Simulation summary

At the TASK level, Sn_Ga near the interface of an a-SiO<sub>2</sub> layer on a-InGaZnO<sub>4</sub> (model #2) (d = 6.3 Å from interface 1 into a-InGaZnO<sub>4</sub>, local coordination 4 × O) (remark: one site in one model; shallow levels aren't counted) shows a stable charge state across the a-InGaZnO<sub>4</sub> band gap of 1 e.